Calculated properties

Crystal; Symmetry; Case; observed; Method; Result
IrCdIn; Pmmm, orthorhombic; start: HSE06; -; G0W0 from HSE06 with spin-orbit coupling; "G0W0 class margin 0.49 eV; E_inv (G0W0, negative for inverted bands) -4.40 eV; lasting inversion energy E_inv at the G_0W_0 level -0.49 eV"
BiPa2S6; P-1; -; -; r2SCAN+rVV10; E_form -1.50 eV per atom
CoMn₂S₃; Pmmn, orthorhombic; -; -; r2SCAN+rVV10; E_form -0.74 eV per atom
NbVSe₆; P2₁/m, monoclinic; -; -; r2SCAN+D4; theoretical Eg 0.00 eV
PtSiO₄; R3̄m, rhombohedral; -; -; r2SCAN meta-GGA; volume 11.4 Å3/atom
LiFeSi₂O₆; C2, monoclinic; -; -; r2SCAN+U; "largest atomic magnetic moment 3.83 Bohr magnetons; spontaneous magnetization 0.00 T; energy change from FM to the most stable non-FM ordering -3 meV per magnetic atom"
Ge3S5; P21; -; -; r2SCAN+rVV10; total magnetic moment per atom 0.00 μB per atom
MnFe₃Al; P2₁/c, monoclinic; -; -; r2SCAN meta-GGA; incompressibility 123 GPa
AcAgPo2; R-3m; -; -; r2SCAN+rVV10; E_form -0.86 eV per atom
TiIr₂O₇; C2/m, monoclinic; -; -; r2SCAN+rVV10; E_form -1.50 eV per atom
Li₂CuFeRh₄O₉; R3m, rhombohedral; -; -; r2SCAN+U; theoretical Eg 0.54 eV
MnHfN₂; P3m1, trigonal; -; -; r2SCAN meta-GGA; "net magnetization after relaxing the spin orientations 0.00 T; m_net per magnetic atom (spins free to rotate) 0.00 Bohr magnetons"
Al₂Si₂O₇; P1̄, triclinic; -; Al2Si2O7 (phase not stated): formation enthalpy = -767.5 kcal/mol (298 K); r2SCAN meta-GGA; E_form -3.03 eV per atom
WNF; Pnma; -; -; r2SCAN meta-GGA; volume 12.4 Å3/atom
Lu₄O₅; C2/m, monoclinic; -; -; r2SCAN meta-GGA; total magnetic moment per atom 0.00 μB per atom
Co₂Ni₄B; Pbcm, orthorhombic; -; -; r2SCAN meta-GGA; "mass per unit volume 8.69 g cm⁻³; decomposition energy (negative if stable) 78 meV/atom; E_coh 4.96 eV per atom; electronic DOS g(EF) 0.74 per eV per atom"
La₂YRhO₆; P2₁/c, monoclinic; -; -; r2SCAN meta-GGA; total magnetic moment per atom 0.00 μB per atom
MnZn2Ga2P4; P3m1; -; -; r2SCAN+rVV10; theoretical Eg 0.56 eV
CaMn₂F₆; Immm, orthorhombic; -; -; r2SCAN+U; volume 12.2 Å3/atom
Sr2YMn2FeO9; P-3c1; -; -; HSE06 hybrid DFT; "theoretical direct gap Eg^dir 3.23 eV; mass per unit volume 5.77 g cm⁻³"
MgMoO₄; F4̄3m, cubic; -; -; derived from AFQMC on cohesion (with the RPA's size correction); correlation energy contribution to cohesion 2.60 eV per atom
quartz-type BPO₄; P3₁21, trigonal; -; -; HSE06 hybrid DFT; theoretical Eg 9.35 eV
Ca₅Bi₆NiO₁₂Cl₆; Amm2, orthorhombic; -; -; r2SCAN+rVV10; total magnetic moment per atom 0.00 μB per atom
V2Cr3Si; P4/nmm; -; -; r2SCAN meta-GGA; total magnetic moment per atom 0.65 μB per atom